Simulation summary

Sr-substituted Pbca Hf₀.₅Zr₀.₅O₂ (antipolar orthorhombic), Sr/(all cations) = 3.12%, compensating O vacancy site fraction = 1.56%, 0% biaxial strain relative to the polar phase's (001) plane, lowest-energy orientation for this phase, one Zr₁₆Hf₁₅SrO₆₃ SQS cell / r²SCAN+rVV10 / mean Bader charge of Sr: 1.60 e / mean Bader charge of Hf: 2.73 e / mean Bader charge of Zr: 2.69 e / mean Bader charge of O: -1.36 e